Within scalar-relativistic r²SCAN, the Ne + Ba system (two neutral atoms in free space) (lowest electronic state found) is found to have a HOMO energy at 0.6 Å of -2.55 eV, a HOMO energy at 0.7 Å of -2.85 eV, a HOMO energy at 0.8 Å of -3.06 eV, a HOMO energy at 0.9 Å of -3.10 eV, a HOMO energy at 1 Å of -3.12 eV and a HOMO energy at 1.1 Å of -3.12 eV.
the Zr + Ta system (two neutral atoms in free space) (lowest electronic state found) was studied in scalar-relativistic r²SCAN, where its HOMO energy at 1.4 Å equals -3.36 eV, its HOMO energy at 1.5 Å equals -2.87 eV, its HOMO energy at 1.6 Å equals -2.56 eV, its HOMO energy at 1.8 Å equals -3.68 eV and its HOMO energy at 2 Å equals -3.38 eV.
an isolated pair of neutral Zn and Mo atoms (lowest electronic state found) was studied in scalar-relativistic r²SCAN, where its HOMO energy at 2.2 Å equals -4.12 eV, its HOMO energy at 2.4 Å equals -4.22 eV and its HOMO energy at 2.6 Å equals -4.32 eV.
the K + Cr system (two neutral atoms in free space) (lowest electronic state found) was studied in scalar-relativistic r²SCAN, where its HOMO energy at 0.2 Å equals -3.56 eV, its HOMO energy at 0.25 Å equals -5.30 eV, its HOMO energy at 0.3 Å equals -4.67 eV, its HOMO energy at 0.35 Å equals -4.17 eV, its HOMO energy at 0.4 Å equals -3.42 eV and its HOMO energy at 0.45 Å equals -3.38 eV.
Within scalar-relativistic r²SCAN, an isolated pair of neutral Cl atoms (lowest electronic state found) is found to have a HOMO energy at 0.15 Å of -3.74 eV, a HOMO energy at 0.2 Å of -3.22 eV, a HOMO energy at 0.25 Å of -3.01 eV, a HOMO energy at 0.3 Å of -2.30 eV, a HOMO energy at 0.35 Å of -9.27 eV and a HOMO energy at 0.4 Å of -8.01 eV.
Within scalar-relativistic r²SCAN, the V + La system (two neutral atoms in free space) (lowest electronic state found) is found to have a HOMO energy at 2.2 Å of -3.48 eV.
an isolated pair of neutral As and Sr atoms (lowest electronic state found) was studied in scalar-relativistic r²SCAN, where its HOMO energy at 0.7 Å equals -4.02 eV, its HOMO energy at 0.8 Å equals -3.48 eV, its HOMO energy at 0.9 Å equals -2.98 eV, its HOMO energy at 1 Å equals -2.48 eV, its HOMO energy at 1.1 Å equals -2.04 eV and its HOMO energy at 1.2 Å equals -2.99 eV.
Within scalar-relativistic r²SCAN, the Cu + Zr system (two neutral atoms in free space) (lowest electronic state found) is found to have a HOMO energy at 1.2 Å of -3.96 eV, a HOMO energy at 1.3 Å of -3.86 eV, a HOMO energy at 1.4 Å of -3.73 eV, a HOMO energy at 1.5 Å of -3.57 eV, a HOMO energy at 1.6 Å of -3.43 eV and a HOMO energy at 1.8 Å of -3.72 eV.